| Formula | Symmetry | Case | Functional | Result |
|---|---|---|---|---|
| K3AuGe4 | Pmmn | 197Au Mössbauer spectrum | DFT-r2SCAN | quadrupole splitting (Au) -4.97 mm/s; field gradient Vzz (Au) -46.7 ×10²¹ V/m²; field gradient's asymmetry (Au) 0.12 |
| LiBa3RuIrO9 | P63mc | 193Ir Mössbauer spectrum | DFT-r2SCAN | quadrupole splitting (Ir) -0.17 mm/s; field gradient Vzz (Ir) -1.08 ×10²¹ V/m²; field gradient's asymmetry (Ir) 0.00 |
| AuRhSe4 | C2/m | 197Au Mössbauer spectrum | DFT-r2SCAN | quadrupole splitting (Au) -4.51 mm/s; field gradient Vzz (Au) -42.5 ×10²¹ V/m²; field gradient's asymmetry (Au) 0.04 |
| Al₄AuCa₂Pt | Amm2, orthorhombic | Au-197 Moessbauer spectrometry | DFT-r2SCAN | quadrupole splitting (Au) -1.09 mm/s; field gradient Vzz (Au) -9.55 ×10²¹ V/m²; field gradient's asymmetry (Au) 0.71 |
| As₂AuPd₅ | Immm, orthorhombic | Au-197 Moessbauer spectrometry | DFT-r2SCAN | quadrupole splitting (Au) 1.11 mm/s; field gradient Vzz (Au) 9.85 ×10²¹ V/m²; field gradient's asymmetry (Au) 0.63 |
| Na3AuO2 | P42/mnm | 197Au Mössbauer spectrum | DFT-r2SCAN | quadrupole splitting (Au) -5.77 mm/s; field gradient Vzz (Au) -54.4 ×10²¹ V/m²; field gradient's asymmetry (Au) 0.05 |
| IrPt₃Si₄Y₂ | P4̄m2, tetragonal | Ir-193 Moessbauer spectrometry | DFT-r2SCAN | quadrupole splitting (Ir) -2.71 mm/s; field gradient Vzz (Ir) -17.5 ×10²¹ V/m²; field gradient's asymmetry (Ir) 0.00 |
| SrIrIn4 | Cmcm | 193Ir Mössbauer spectrum | DFT-r2SCAN | quadrupole splitting (Ir) 1.03 mm/s; field gradient Vzz (Ir) 5.93 ×10²¹ V/m²; field gradient's asymmetry (Ir) 0.92 |
| Rh5IrPt4 | P4/mmm | 193Ir Mössbauer spectrum | DFT-r2SCAN | quadrupole splitting (Ir) -0.23 mm/s; field gradient Vzz (Ir) -1.50 ×10²¹ V/m²; field gradient's asymmetry (Ir) 0.00 |
| Ag₃IrLa₄ | P4/mmm, tetragonal | Ir-193 Moessbauer spectrometry | DFT-r2SCAN | quadrupole splitting (Ir) -0.18 mm/s |
| AuIrMg₂ | P4/mmm, tetragonal | Ir-193 Moessbauer spectrometry | DFT-r2SCAN | quadrupole splitting (Ir) -1.61 mm/s; field gradient Vzz (Ir) -10.4 ×10²¹ V/m²; field gradient's asymmetry (Ir) 0.00 |
| AuCaLaTe₃ | Cmcm, orthorhombic | Au-197 Moessbauer spectrometry | r²SCAN+rVV10 | quadrupole splitting (Au) 0.90 mm/s; field gradient Vzz (Au) 7.36 ×10²¹ V/m²; field gradient's asymmetry (Au) 0.98 |
| Sc8IrZn2 | C2/m | 193Ir Mössbauer spectrum | DFT-r2SCAN | quadrupole splitting (Ir) -3.05 mm/s; field gradient Vzz (Ir) -19.6 ×10²¹ V/m²; field gradient's asymmetry (Ir) 0.26 |
| AuMg₂Zn₃ | Fmmm, orthorhombic | Au-197 Moessbauer spectrometry | DFT-r2SCAN | quadrupole splitting (Au) 2.32 mm/s; field gradient Vzz (Au) 21.8 ×10²¹ V/m²; field gradient's asymmetry (Au) 0.12 |
| AuBi₂K₂Rb₃ | R3̄m, rhombohedral | Au-197 Moessbauer spectrometry | r²SCAN+rVV10 | quadrupole splitting (Au) -4.78 mm/s; field gradient Vzz (Au) -45.1 ×10²¹ V/m²; field gradient's asymmetry (Au) 0.00 |
| Ca3Ir | Pnma | 193Ir Mössbauer spectrum | DFT-r2SCAN | quadrupole splitting (Ir) 1.36 mm/s; field gradient Vzz (Ir) 8.79 ×10²¹ V/m²; field gradient's asymmetry (Ir) 0.08 |
| Ir₂Rh₄W | C2/m, monoclinic | Ir-193 Moessbauer spectrometry | DFT-r2SCAN | quadrupole splitting (Ir) 0.77 mm/s; field gradient Vzz (Ir) 4.88 ×10²¹ V/m²; field gradient's asymmetry (Ir) 0.42 |
| IrLa₈Pt₂Rh | P2/m, monoclinic | Ir-193 Moessbauer spectrometry | DFT-r2SCAN | quadrupole splitting (Ir) 4.32 mm/s; field gradient Vzz (Ir) 25.9 ×10²¹ V/m²; field gradient's asymmetry (Ir) 0.71 |
| AuLa₂Pt₃Sn₄ | P4̄m2, tetragonal | Au-197 Moessbauer spectrometry | DFT-r2SCAN | quadrupole splitting (Au) -1.00 mm/s; field gradient Vzz (Au) -9.44 ×10²¹ V/m²; field gradient's asymmetry (Au) 0.00 |
| AuIr₂La₂ | Immm, orthorhombic | Ir-193 Moessbauer spectrometry | DFT-r2SCAN | quadrupole splitting (Ir) 5.13 mm/s; field gradient Vzz (Ir) 31.8 ×10²¹ V/m²; field gradient's asymmetry (Ir) 0.53 |
| Ga₄IrRuY₂ | Amm2, orthorhombic | Ir-193 Moessbauer spectrometry | DFT-r2SCAN | quadrupole splitting (Ir) 2.61 mm/s; field gradient Vzz (Ir) 14.8 ×10²¹ V/m²; field gradient's asymmetry (Ir) 0.97 |
| TiAgAu2 | P4/mmm | 197Au Mössbauer spectrum | DFT-r2SCAN | quadrupole splitting (Au) -0.41 mm/s; field gradient Vzz (Au) -3.89 ×10²¹ V/m²; field gradient's asymmetry (Au) 0.00 |
| Fr2AuO2 | I4/mmm | 197Au Mössbauer spectrum | r²SCAN+rVV10 | quadrupole splitting (Au) -6.85 mm/s; field gradient Vzz (Au) -61.9 ×10²¹ V/m²; field gradient's asymmetry (Au) 0.51 |
| Au₄ScZn₃ | P4/mmm, tetragonal | Au-197 Moessbauer spectrometry | DFT-r2SCAN | quadrupole splitting (Au) -0.06 mm/s |
| Hf2Au2Al | Cmmm | 197Au Mössbauer spectrum | DFT-r2SCAN | quadrupole splitting (Au) 3.93 mm/s; field gradient Vzz (Au) 36.6 ×10²¹ V/m²; field gradient's asymmetry (Au) 0.27 |
| Au₄La | I4/mmm, tetragonal | Au-197 Moessbauer spectrometry | DFT-r2SCAN | quadrupole splitting (Au) -1.79 mm/s; field gradient Vzz (Au) -14.8 ×10²¹ V/m²; field gradient's asymmetry (Au) 0.94 |
| Ir₂MoTa | I4/mmm, tetragonal | Ir-193 Moessbauer spectrometry | DFT-r2SCAN | quadrupole splitting (Ir) 0.55 mm/s; field gradient Vzz (Ir) 3.57 ×10²¹ V/m²; field gradient's asymmetry (Ir) 0.00 |
| LiAg2IrF8 | P2/m | 193Ir Mössbauer spectrum | r²SCAN+rVV10 | quadrupole splitting (Ir) -4.73 mm/s; field gradient Vzz (Ir) -30.5 ×10²¹ V/m²; field gradient's asymmetry (Ir) 0.19 |
| Au₆Ba₂Ge | P3̄m1, trigonal | Au-197 Moessbauer spectrometry | DFT-r2SCAN | quadrupole splitting (Au) -1.47 mm/s; field gradient Vzz (Au) -12.6 ×10²¹ V/m²; field gradient's asymmetry (Au) 0.82 |
| Ba₂CuIrO₆ | I4/mmm, tetragonal | Ir-193 Moessbauer spectrometry | DFT-r2SCAN | quadrupole splitting (Ir) -2.66 mm/s; field gradient Vzz (Ir) -17.2 ×10²¹ V/m²; field gradient's asymmetry (Ir) 0.00 |
| BHfIrRu₂ | P4/mmm, tetragonal | Ir-193 Moessbauer spectrometry | DFT-r2SCAN | quadrupole splitting (Ir) -2.51 mm/s; field gradient Vzz (Ir) -16.3 ×10²¹ V/m²; field gradient's asymmetry (Ir) 0.00 |
| Ga₃HfIr₂NiZr₂ | Amm2, orthorhombic | Ir-193 Moessbauer spectrometry | DFT-r2SCAN | quadrupole splitting (Ir) 6.64 mm/s; field gradient Vzz (Ir) 43.1 ×10²¹ V/m²; field gradient's asymmetry (Ir) 0.04 |